Formula, Symmetry, System, Theory, Result
monoclinic AsFO, P21/c, "Mg incorporated on the As sublattice, 1 of 8 replaced", r²SCAN, net spin moment of the cell 1 μB; largest spin moment on one atom 0.191 μB
SrLa2InN, P4/mmm, "neutral La-on-Sr antisite, 30-atom cell, from the pure elements", r²SCAN, formation energy -0.6 eV